First-principles data

r2SCAN run on tetragonal CuAlSnSe4 (I-4, No. 82), (001)-oriented surface (remark: may be polar) finished: γ_surf = 0.4 J/m²
r2SCAN run on Lu2MnS4 thiospinel, (100)-oriented surface finished: γ_surf = 0.7 J/m²
r2SCAN run on HfZr2O (Pnna), (103) surface finished: γ_surf = 1.9 J/m²
r2SCAN+rVV10 run on hexagonal CaCoOSe (P63mc, No. 186), (21-30)-oriented surface finished: γ_surf = 0.9 J/m²